DFT results

When hexagonal CsNiCl3 (cesium nickel trichloride) (space group P6_3/mmc) is calculated with PBEsol, the ΔHf is -1.26 eV atom⁻¹.
When monoclinic V2TaCrC4 (space group C2/m) is calculated with PET-OMat-S (machine-learned potential), the ΔHf is -0.32 eV atom⁻¹.
When orthorhombic SnSiO4 (space group Cmmm) is calculated with PBEsol, the ΔHf is -2.17 eV atom⁻¹.
We ran PBE on tetragonal HfSnSiGeO8 (space group I-4m2) (remark: doubtful: it includes the strain energy of another functional's geometry) and found that its ΔHf is -2.30 eV atom⁻¹.
When GeSb2Te4 (space group I-4m2) is calculated with WC (remark: doubtful: it includes the strain energy of another functional's geometry), the ΔHf is 0.01 eV atom⁻¹. When GeSb2Te4 (layered tetradymite-like, R-3m) is measured, the formation enthalpy is -79.14 kJ/mol (298 K, silver-saturated, extrapolated from 455-505 K, EMF of galvanic cells).
We ran PBE on orthorhombic Pb2Si2Ge3C (space group Fmm2) and found that its ΔHf is 0.42 eV atom⁻¹.
We ran SCAN on hexagonal LaRu3Si2 (space group P6/mmm) (remark: doubtful: it includes the strain energy of another functional's geometry) and found that its ΔHf is -0.68 eV atom⁻¹.
We ran PET-MAD-S 1.6 (machine-learned potential) on LiZnPSe4 (space group I-4) and found that its ΔHf is -0.63 eV atom⁻¹.
When tetragonal Pr4RuFe3Si4 (space group P-4m2) is calculated with PBE, the ΔHf is -0.60 eV atom⁻¹.
We ran PBEsol on trigonal MgCdHgSe3 (space group P3m1) and found that its ΔHf is -0.65 eV atom⁻¹.
When rhombohedral TiRhAl2 (space group R-3m) is calculated with PET-OMat-S (machine-learned potential), the ΔHf is -0.44 eV atom⁻¹.
We ran MACE-MPA-0 (machine-learned potential) on trigonal GeSi3O8 (space group P321) and found that its ΔHf is -2.67 eV atom⁻¹.
When tetragonal Cs2ZrF4Br2 (space group P4/mmm) is calculated with RPBE (remark: doubtful: it includes the strain energy of another functional's geometry), the ΔHf is -2.41 eV atom⁻¹.
When tetragonal ZrVO4 (space group P-4m2) is calculated with PBEsol, the ΔHf is -2.81 eV atom⁻¹.
When a sheet of Hf2Te3Se is calculated with PBE, the ΔHf is -0.95 eV atom⁻¹.
We ran r2SCAN+rVV10 on FeCo3PdNi3 (space group P-4m2) (remark: doubtful: it includes the strain energy of another functional's geometry) and found that its ΔHf is 0.00 eV atom⁻¹.
When hexagonal MoReS4 (space group P-6m2) is calculated with PET-OMat-S (machine-learned potential) (remark: doubtful: it includes the strain energy of another functional's geometry), the ΔHf is -0.58 eV atom⁻¹.
We ran PET-OMat-S+D3(BJ) (machine-learned potential) on B2 table salt and found that its ΔHf is -1.95 eV atom⁻¹. When NaCl (phase not stated) is measured, the formation enthalpy is -411 kJ/mol (standard enthalpy).
When monoclinic Ga3AlN2Sb2 (space group Cm) is calculated with PBE (remark: doubtful: it includes the strain energy of another functional's geometry), the ΔHf is -0.02 eV atom⁻¹.
When orthorhombic ZrTiFe2H2 (space group Amm2) is calculated with PBE, the ΔHf is -0.20 eV atom⁻¹.
We ran PBE+U on SrBi2Ni2O7 (space group C2) and found that its ΔHf is -1.54 eV atom⁻¹.
When CuNi4FeS8 (space group F-43m) is calculated with LDA (remark: doubtful: it includes the strain energy of another functional's geometry), the ΔHf is -0.65 eV atom⁻¹.
When trigonal Al4N3Sb (space group P3m1) is calculated with PET-MAD-S 1.6 (machine-learned potential) (remark: doubtful: it includes the strain energy of another functional's geometry), the ΔHf is -0.76 eV atom⁻¹.
We ran SevenNet-l3i5 (machine-learned potential) on tetragonal RuNiSi2 (space group P4/mmm) and found that its ΔHf is -0.48 eV atom⁻¹.
We ran PBE on tetragonal Na4MgAu (space group I422) and found that its ΔHf is -0.11 eV atom⁻¹.
We ran PET-OMat-S (machine-learned potential) on monoclinic KCrP2S7 (space group C2) and found that its ΔHf is -0.57 eV atom⁻¹.
We ran PET-OMAD-S (machine-learned potential) on GaAlIn2N4 (space group Pmm2) (remark: doubtful: it includes the strain energy of another functional's geometry) and found that its ΔHf is -0.21 eV atom⁻¹.
We ran PET-MAD-S 1.6 (machine-learned potential) on cubic Y3InP4 (space group Pm-3m) and found that its ΔHf is -1.38 eV atom⁻¹.
When Y3LiAg2Mg3 (space group Amm2) is calculated with PBEsol, the ΔHf is -0.08 eV atom⁻¹.
When half-Heusler MgPtSb (space group F-43m) is calculated with SevenNet-0 (machine-learned potential), the ΔHf is -0.71 eV atom⁻¹.
When tetragonal YGaN2 (space group P4/mmm) is calculated with AM05, the ΔHf is -0.66 eV atom⁻¹.
When tetragonal LiPbTiH6 (space group P4/nmm) is calculated with vdW-DF-cx (remark: doubtful: it includes the strain energy of another functional's geometry), the ΔHf is 0.15 eV atom⁻¹.